formula; space group; method; result
TiVCAs; #186; DFT-r2SCAN; "Vzz at the Ti nucleus 1.24 ×10²¹ V/m²; ηQ(Ti) 0.00; unsigned quadrupole coupling constant (QCC) of Ti 7.43 MHz; max. NQR freq. (Ti) 1.59 MHz; Vzz at the V nucleus -0.85 ×10²¹ V/m²; ηQ(V) 0.00"
Rh2TaIn; #139; DFT-r2SCAN; "CIELAB lightness L* 78; a* value -3; b* -2; CIE 1976 a,b chroma 3"